DFT results

Ta(CH3O)4(NH3)* decomposition to Ta(CH3O)4* and NH3* over the N-terminated (10-11) facet of epsilon-TaN
functional: rev-vdW-DF2
Ta-N distance in the transition state (breaking bond): 3.16 Å
magnitude of the transition state's imaginary frequency (rigid slab): 123 cm-1
net Bader charge on the adsorbate in the transition state: -0.39 e
zero-point correction to the forward barrier: -0.09 eV